First-principles data

Task: estimate the r²SCAN with HSE06 band edges result for cobalt substituting for indium in tetragonal Ag₂InBS₄ in I4̄.
Answer: zero-phonon line for electron capture in charge state 0 1.32 eV, lattice relaxation energy for electron capture by the 0 charge state 0.13 eV, peak photon energy emitted if electron capture by the 0 charge state is radiative 1.19 eV and PL FWHM (300 K, electron capture, initial charge 0) 0.19 eV